First-principles data

crystal & space group & case & theory & result \\
\hline
beta-MgMoO4 & C2/m & Pb substituting for Mo (site 1 of 2), 1 in 4 & DFT-PBEsol & onset of strong absorption (10 per μm) 3.542 eV; reflectance at 589 nm 14.30 %; refractive index at 589 nm 2.183; extinction coefficient at 589 nm 0.240; refractive index at 193 nm 2.073; extinction coefficient at 193 nm 0.862 \\
Ga6AsP5 & R3, no. 146 & - & DFT-PBEsol & onset of strong absorption (10 per μm) 2.438 eV; reflectance at 589 nm 36.06 %; refractive index at 589 nm 4.003; extinction coefficient at 589 nm 0.117; refractive index at 193 nm 1.124; extinction coefficient at 193 nm 2.777 \\
Hg2Zn8S2Te7Se & C2, no. 5 & - & DFT-HSE06 & onset of strong absorption (10 per μm) 2.393 eV; reflectance at 589 nm 26.74 %; refractive index at 589 nm 3.112; extinction coefficient at 589 nm 0.285; refractive index at 193 nm 1.988; extinction coefficient at 193 nm 2.223 \\
Ca2Ag3AuSi2S8 & P2 & - & DFT-r2SCAN & onset of strong absorption (10 per μm) 2.979 eV; reflectance at 589 nm 21.54 %; refractive index at 589 nm 2.731; extinction coefficient at 589 nm 0.053; refractive index at 193 nm 2.180; extinction coefficient at 193 nm 1.658 \\
cubic inverse perovskite Ca3SiO & - & - & PBE0 & onset of strong absorption (10 per μm) 1.233 eV; reflectance at 589 nm 30.38 %; refractive index at 589 nm 3.069; extinction coefficient at 589 nm 1.037; refractive index at 193 nm 1.305; extinction coefficient at 193 nm 1.897 \\
Rb2Cs2Au8AsP3 & C222, no. 21 & - & DFT-r2SCAN & onset of strong absorption (10 per μm) 1.678 eV; reflectance at 589 nm 41.90 %; extinction coefficient at 589 nm 1.891; refractive index at 193 nm 1.525; extinction coefficient at 193 nm 1.114 \\
Mg2SbAs3 & Cmc21 & - & HLE17 & onset of strong absorption (10 per μm) 1.339 eV; reflectance at 589 nm 30.10 %; refractive index at 589 nm 2.873; extinction coefficient at 589 nm 1.200; refractive index at 193 nm 1.829; extinction coefficient at 193 nm 2.126 \\
Cu2ZnGeSe4 (CZGeSe) & Fmm2, no. 42 & - & MVS & onset of strong absorption (10 per μm) 1.637 eV; reflectance at 589 nm 24.31 %; refractive index at 589 nm 2.738; extinction coefficient at 589 nm 0.705; refractive index at 193 nm 2.324; extinction coefficient at 193 nm 1.696 \\
SnPbTi2O6 & I4mm, no. 107 & - & DFT-HSE06 & onset of strong absorption (10 per μm) 3.697 eV; reflectance at 589 nm 15.94 %; refractive index at 589 nm 2.329; extinction coefficient at 589 nm 0.000; refractive index at 193 nm 2.715; extinction coefficient at 193 nm 0.975 \\
BiSb3SeTe5 & Pm, no. 6 & - & B3LYP & onset of strong absorption (10 per μm) 1.453 eV; reflectance at 589 nm 60.94 %; refractive index at 589 nm 6.422; extinction coefficient at 589 nm 3.267; refractive index at 193 nm 0.809; extinction coefficient at 193 nm 1.556 \\
LaYLu2O6 & Pmn21 & - & DFT-PBEsol & onset of strong absorption (10 per μm) 4.655 eV; reflectance at 589 nm 14.97 %; refractive index at 589 nm 2.262; extinction coefficient at 589 nm 0.000; refractive index at 193 nm 2.771; extinction coefficient at 193 nm 1.034 \\
InTaO4 & I41md & neutral O vacancy (next to 1 In and 2 Ta), 24-atom cell & DFT-PBEsol & onset of strong absorption (10 per μm) 2.225 eV; reflectance at 589 nm 23.90 %; refractive index at 589 nm 2.883; extinction coefficient at 589 nm 0.275; refractive index at 193 nm 1.814; extinction coefficient at 193 nm 1.429 \\
LaLuW3O12 & Cc, no. 9 & - & LAK & onset of strong absorption (10 per μm) 4.619 eV; reflectance at 589 nm 13.25 %; refractive index at 589 nm 2.144; extinction coefficient at 589 nm 0.000; refractive index at 193 nm 2.130; extinction coefficient at 193 nm 1.052 \\
Ag2GeS3 & Cmc2_1, no. 36 & - & GW (G0W0 from HSE06) & onset of strong absorption (10 per μm) 2.807 eV; reflectance at 589 nm 21.95 %; refractive index at 589 nm 2.763; extinction coefficient at 589 nm 0.002; refractive index at 193 nm 2.527; extinction coefficient at 193 nm 1.419 \\
β-ruthenium tetraphosphide & - & - & DFT-PBEsol & onset of strong absorption (10 per μm) 1.724 eV; reflectance at 589 nm 46.31 %; refractive index at 589 nm 5.026; extinction coefficient at 589 nm 1.063; refractive index at 193 nm 1.859; extinction coefficient at 193 nm 3.075 \\
Li2Cu6ZrTiTe8 & F-43m, no. 216 & - & PBEsol0 & onset of strong absorption (10 per μm) 3.029 eV; reflectance at 589 nm 24.01 %; refractive index at 589 nm 2.922; extinction coefficient at 589 nm 0.000; refractive index at 193 nm 2.183; extinction coefficient at 193 nm 1.701 \\
SrBiCuS3 & Cmcm, no. 63 & - & DFT-PBEsol & onset of strong absorption (10 per μm) 2.024 eV; reflectance at 589 nm 35.57 %; refractive index at 589 nm 3.870; extinction coefficient at 589 nm 0.556; refractive index at 193 nm 1.468; extinction coefficient at 193 nm 2.034 \\
Ag3Sc2AlO6 & C2/m, no. 12 & - & DFT-r2SCAN & onset of strong absorption (10 per μm) 3.230 eV; reflectance at 589 nm 18.25 %; refractive index at 589 nm 2.492; extinction coefficient at 589 nm 0.000; refractive index at 193 nm 1.401; extinction coefficient at 193 nm 0.993 \\
In2AlGaO6 & Cm, no. 8 & - & TASK & onset of strong absorption (10 per μm) 5.109 eV; reflectance at 589 nm 7.509 %; refractive index at 589 nm 1.755; extinction coefficient at 589 nm 0.000; refractive index at 193 nm 1.912; extinction coefficient at 193 nm 0.293 \\
Mg8N4HF3 & R-3m, no. 166 & - & DFT-HSE06 & onset of strong absorption (10 per μm) 4.718 eV; reflectance at 589 nm 9.641 %; refractive index at 589 nm 1.901; extinction coefficient at 589 nm 0.000; refractive index at 193 nm 2.090; extinction coefficient at 193 nm 0.826 \\
HfTeSCl2 & Cm, no. 8 & - & r2SCAN+D3(BJ) & onset of strong absorption (10 per μm) 1.928 eV; reflectance at 589 nm 27.42 %; refractive index at 589 nm 2.964; extinction coefficient at 589 nm 0.788; refractive index at 193 nm 1.927; extinction coefficient at 193 nm 1.011 \\
Ag2Al2SSe3 & C2, no. 5 & - & mBJ & onset of strong absorption (10 per μm) 3.786 eV; reflectance at 589 nm 17.66 %; refractive index at 589 nm 2.450; extinction coefficient at 589 nm 0.000; refractive index at 193 nm 2.430; extinction coefficient at 193 nm 1.259 \\
ordered Sn0.5Si0.5 & P2_1, no. 4 & - & SCAN0 & onset of strong absorption (10 per μm) 2.083 eV; reflectance at 589 nm 51.00 %; refractive index at 589 nm 5.951; extinction coefficient at 589 nm 0.515; refractive index at 193 nm 1.004; extinction coefficient at 193 nm 2.911 \\
Ra2NaAg3Si2S8 & P2 & - & DFT-PBEsol & onset of strong absorption (10 per μm) 2.880 eV; reflectance at 589 nm 22.45 %; refractive index at 589 nm 2.801; extinction coefficient at 589 nm 0.012; refractive index at 193 nm 2.235; extinction coefficient at 193 nm 1.672 \\